First-principles data

* cubic ScAgCuIn in F-43m, cubic, under biaxial strain of +1% in the (001) plane: PET-OMat-S (machine-learned potential) volume 18.2 Å³/atom